Calculated properties

According to r²SCAN+rVV10, vanadyl trifluoride [Pna2_1] has an electron mass (along b) of 20 m_e, an electron mass (along c) of 28 m_e and an electron mass (along a) of 29 m_e.
At the r²SCAN level, sodium bisulfide [P2_1/m] shows a mean Bader basin volume (Na) of 9.7 Å³, a mean Bader basin volume (H) of 6.2 Å³ and a mean Bader basin volume (S) of 35.1 Å³.